At the PBEsol on rescaled r2SCAN geometries level, P trapped at a vacancy of Co in CoAl (space group Pm-3m) (remark: not checked against measurements; run without spin, though r2SCAN would give the crystal moments; the small cell strains the interstitial, raising its energy) shows a log₁₀(N_vac/N_host) for a trapped P fraction of 0.5 at T = 100 °C of -57.0, a log₁₀(N_vac/N_host) for a trapped P fraction of 0.5 at T = 400 °C of -31.5 and a log₁₀(N_vac/N_host) for a trapped P fraction of 0.5 at T = 800 °C of -19.6.
According to RPBE on rescaled r2SCAN geometries, P trapped at a vacancy of Al in OsAl (space group Pm-3m) (remark: not checked against measurements; the lone vacancy reconstructs, with one Os atom moved from its own site to a site of Al) has a log₁₀(N_vac/N_host) for a trapped P fraction of 0.5 at T = 100 °C of -80.3, a log₁₀(N_vac/N_host) for a trapped P fraction of 0.5 at T = 400 °C of -44.4 and a log₁₀(N_vac/N_host) for a trapped P fraction of 0.5 at T = 800 °C of -27.8.
According to DFT (r2SCAN), P trapped at a vacancy in W (space group Pm-3n) (the lowest of the inequivalent W sites) (remark: not checked against measurements) has a log₁₀(N_vac/N_host) for a trapped P fraction of 0.5 at T = 100 °C of -91.8, a log₁₀(N_vac/N_host) for a trapped P fraction of 0.5 at T = 400 °C of -51.3 and a log₁₀(N_vac/N_host) for a trapped P fraction of 0.5 at T = 800 °C of -32.5.
At the RPBE on rescaled r2SCAN geometries level, phosphorus trapped by the nitrogen vacancy in MoN (molybdenum mononitride) (space group #62) (remark: not checked against measurements; the small cell strains the interstitial, raising its energy) shows a log₁₀(N_vac/N_host) for a trapped P fraction of 0.5 at T = 100 °C of -52.6, a log₁₀(N_vac/N_host) for a trapped P fraction of 0.5 at T = 400 °C of -29.1 and a log₁₀(N_vac/N_host) for a trapped P fraction of 0.5 at T = 800 °C of -18.2.